Calculated properties

1. Mg2Hg3SSe4 (space group R3m): LDA heat of formation -0.66 eV/atom
2. VPt4Si5 (space group P3m1): HSE06 heat of formation -0.56 eV/atom
3. copper sulphate (CuSO4) (space group I-4): PBEsol heat of formation -1.14 eV/atom [measured: CuSO4 (orthorhombic, Pnma): formation enthalpy = -769.9 kJ/mol, or -1.33 eV/atom (298 K)]
4. Mg4Nb2S9 (space group P63/m): PBEsol heat of formation -1.12 eV/atom
5. Ni2InSn3 (space group Pn-3m): HSE06 (remark: doubtful: it includes the strain energy of another functional's geometry) heat of formation -0.23 eV/atom
6. RhTi7 (space group Fm-3m): PBEsol heat of formation -0.07 eV/atom
7. FeCoAl (space group I4mm): r²SCAN (remark: doubtful) heat of formation -0.28 eV/atom
8. In4AlP2Sb3 (space group Imm2): AM05 (remark: doubtful: it includes the strain energy of another functional's geometry) heat of formation -0.11 eV/atom
9. Ta10Si6C (space group P-31m): PBEsol heat of formation -0.68 eV/atom
10. Zr3Pt3Al2Ga (space group Amm2): LDA (remark: doubtful: it includes the strain energy of another functional's geometry) heat of formation -1.07 eV/atom
11. Li2AgAsI6 (space group R-3): LDA (remark: doubtful: it includes the strain energy of another functional's geometry) heat of formation -0.91 eV/atom
12. UNiGa (space group P-62m): PBEsol heat of formation -0.24 eV/atom
13. AgInSn (space group R3m): LDA (remark: doubtful: it includes the strain energy of another functional's geometry) heat of formation 0.10 eV/atom
14. CaAg6Si2 (space group P4/mmm): PBEsol heat of formation -0.18 eV/atom
15. Cu2HgGeSe3Te (space group Cm): r²SCAN heat of formation -0.25 eV/atom
16. MgCdZnHgTe4 (space group Pmm2): PBEsol+D3(BJ) heat of formation -0.26 eV/atom
17. Mg4Sn4TeSSe6 (space group Cm): PBEsol heat of formation -0.76 eV/atom
18. NbCoSi (space group Imma): PBEsol heat of formation -0.73 eV/atom
19. Mg2Cd2HgTe5 (space group Cm): PET-MAD-S 1.6 (machine-learned potential) heat of formation -0.71 eV/atom
20. CsNa2TaSe4 (space group I-42m): AM05 heat of formation -1.09 eV/atom
21. Ta2Pt (space group I4/mcm): r²SCAN heat of formation -0.47 eV/atom
22. CaIrPd (space group Imma): PET-OMat-S (machine-learned potential) heat of formation -0.54 eV/atom
23. NiAs-type MgS (space group P63/mmc): MS1 heat of formation -1.53 eV/atom [measured: MgS (niningerite, Fm-3m): formation enthalpy = -348 kJ/mol (298.15 K)]
24. CuScS2 (space group I-42d): r²SCAN heat of formation -1.35 eV/atom